Compound & System & Method & Remark & Result \\
\hline
diamond (C) & Hf at a substitutional site (Hf_C), total spin moment of 0 μB in the 0 charge state and 1 μB in the -1 charge state & r2SCAN meta-GGA & one charge would lose its carrier to a band; from an extrapolated curve; such values missed their lab check & energy released on relaxing charge state -1 from the equilibrium geometry of charge state 0 to its own 0.41 eV; mean number of phonons emitted (Huang–Rhys factor) on relaxing in charge state -1 from the charge 0 geometry 23 \\
N_O in amorphous Ga-Zn oxide (Ga:Zn = 5:1) & site: O, original bonds: O–Ga 1.84 Å, O–Ga 1.86 Å, O–Ga 2.01 Å & DD-PBE0 & a learned potential made the glass; not checked against measurements, and a related check on crystals missed; one site in one model; may include the glass's own relaxation; includes a lasting rearrangement of the glass & transition level (+/-) below Ec 2.15 eV; transition level (+/-) above Ev 2.74 eV \\
otherwise H-covered Si(001)-2×1 & reaction SnH3* + H* → SnH2* + H2(g) (elimination from an adsorbed fragment; the group's H leaves with the other site's H) at the two atoms of one dimer (Si-SnH3 and Si-H), 2.36 nm² cell & r²SCAN+rVV10 & - & H···H distance at the TS (bond formation) 0.79 Å; TS bond length of the scissile Sn-H bond 2.60 Å; TS bond length of the scissile Si-H bond 2.36 Å; lower bound for the imaginary frequency ν‡ at the saddle point 268 cm⁻¹ \\
F-decorated V_N near the interface between SiO2 and GaN(1-100) & 0.5 Å deep in GaN, measured from interface 1 & r2SCAN meta-GGA & one site in one model; the same calculation in HSE06 missed its lab check & +2/0 CTL relative to the GaN VBM 1.17 eV \\
SiO2(101) (α-cristobalite, 4.9 single silanols/nm²) & band of the O-H stretch of weakly hydrogen-bonded OH bonded to Si (the higher in wavenumber of 2 such; one mode per cell) at the reacting site before the step O-HfBr3* + NH3 → O-HfBr2(NH2)* + HBr (earlier: HfBr4 binds at O-H and loses Br as HBr), cell area 1.6 nm² & HSE06-D3(BJ) & - & d_avg of the bonds involved in the stretching mode 0.959 Å \\
two-step (AB) thermal ALD of Co on single-crystal Co(0001), A = Co(CO)3(NO), B = CH3CH2OH & doses: 10 Pa for 2 s then 100 Pa for 10 s, with 5 s purges & a mean-field microkinetic model on RPBE//rev-vdW-DF2 (worse than guessing on published processes) & this model missed its lab check; the model has no sink for the precursor's carbon, so any that stays limits growth & bottom of the ALD process temperature window, scan of 50–400 °C 225 °C \\
amorphous In-Zn oxide (In:Zn = 1:3) & 12 O atoms (those within 4 Å of the defect) at an O vacancy holding one H (charge -1; as H on metal; the missing O was bonded to 2 In and 2 Zn; nearest metals Zn at 1.9 Å, In at 1.9 Å, Zn at 2.1 Å, In at 2.4 Å and Zn at 2.7 Å) & r2SCAN meta-GGA & not checked against measurements; a learned potential made the glass; it may ionize in a larger cell; metals trap two of the electrons, and in HSE06 such forms are almost never as stable as charge +1; without the cell's charged background, about 0.2 eV higher per unit of positive charge & average initial-state O 1s core-level binding energy shift relative to the same atoms in the defect-free structure -0.13 eV \\
amorphous In-Ga-O with In:Ga = 1:5 & H atom (neighbours Ga at 1.52 Å (which has 3 O), In at 2.30 Å (6 O); nearest O at 2.19 and 2.60 Å) at interstitial H (charge -1; as H on metal; nearest metals Ga at 1.5 Å, In at 2.3 Å, Ga at 2.3 Å, Ga at 3.5 Å and Ga at 3.5 Å) & HSE06 on r²SCAN geometries & such values missed their lab check, which had only other elements; a learned potential made the glass; usually not the lowest form at this charge; includes a lasting rearrangement of the glass & nuclear quadrupole coupling constant C_Q of ²H 0.083 MHz; asymmetry ηQ of the quadrupole coupling tensor 0.24 \\